{"compound": "Ag substituting for one Rh atom at a depth of 1.8 Å in Rh(100)", "method": "RPBE on rescaled rev-vdW-DF2 geometries", "remark": "the same calculation in rev-vdW-DF2 missed its lab check on pure metals", "Ag-for-Rh substitution energy vs. solid silver and rhodium [eV]": 1.22, "E_seg (vs. equivalent site 3.7 Å deep, negative when this site is preferred) [eV]": 0.13}
{"compound": "Br substituting for one Ti atom at a depth of 4.7 Å in Si-terminated C54 TiSi2(111)", "system": "c > b > a cell setting, Br does not stay on the site when relaxed", "method": "RPBE on rescaled rev-vdW-DF2 geometries", "remark": "the same calculation in rev-vdW-DF2 missed its lab check on pure metals; the clean surface is partly reconstructed", "reaction energy for substituting Br for Ti, consuming HBr(g) and yielding ½ H2(g) and Ti(s) [eV]": 6.47}
{"compound": "F replacing one Si atom at a depth of 3.1 Å in Ni-terminated δ-Ni2Si(100)", "system": "b < a < c setting", "method": "RPBE on rescaled rev-vdW-DF2 geometries", "remark": "the same calculation in rev-vdW-DF2 missed its lab check on pure metals; the clean slab may be magnetic", "reaction energy for substituting F for Si, consuming HF(g) and yielding ½ H2(g) and Si(s) [eV]": 4.29}
{"compound": "H in place of one Ni atom 1.7 Å below the Ni/Si-terminated NiSi(111) surface", "system": "axes b < a < c, H sits at the side of the vacancy, whose formation is included", "method": "RPBE on rescaled rev-vdW-DF2 geometries", "remark": "the same calculation in rev-vdW-DF2 missed its lab check on pure metals", "substitution energy (H taken from gaseous ½ H2, Ni returned to ferromagnetic solid Ni) [eV]": 1.91, "E_seg (vs. equivalent site 4.0 Å deep, negative when this site is preferred) [eV]": -0.59}
{"compound": "substitutional Zn at a top-layer Al site of the Al-terminated γ-TiAl(110) surface", "system": "Miller indices refer to the four-atom cell", "method": "BEEF-vdW on rescaled rev-vdW-DF2 geometries", "remark": "the same calculation in rev-vdW-DF2 missed its lab check on pure metals", "Zn-for-Al substitution energy vs. solid zinc and aluminum [eV]": 0.15, "E_seg (vs. equivalent site 5.5 Å deep, negative when this site is preferred) [eV]": -0.32}
{"compound": "substitutional Ag at the Co site 3.8 Å below the Si-terminated CoSi2(111) surface", "method": "r2SCAN+rVV10 on rescaled rev-vdW-DF2 geometries", "remark": "the same calculation in rev-vdW-DF2 missed its lab check on pure metals; the thin clean slab is slightly more stable with its upper planes slid", "incorporation energy of Ag in place of Co with respect to crystalline Ag and ferromagnetic crystalline Co [eV]": 2.81}
{"compound": "Br-substituted tetragonal WSi2(112) (Si-terminated, one Si → Br, site depth 4.4 Å)", "method": "r2SCAN+rVV10 on rescaled rev-vdW-DF2 geometries", "remark": "the same calculation in rev-vdW-DF2 missed its lab check on pure metals", "reaction energy for substituting Br for Si, consuming HBr(g) and yielding ½ H2(g) and Si(s) [eV]": 4.44}
{"compound": "Zn in place of one Si atom in the top plane of the Si-terminated MnP-type RhSi(011) surface", "system": "b < a < c setting", "method": "BEEF-vdW on rescaled rev-vdW-DF2 geometries", "remark": "the same calculation in rev-vdW-DF2 missed its lab check on pure metals", "Zn-for-Si substitution energy vs. solid zinc and silicon [eV]": 0.62, "E_seg (vs. equivalent site 4.2 Å deep, negative when this site is preferred) [eV]": -0.81}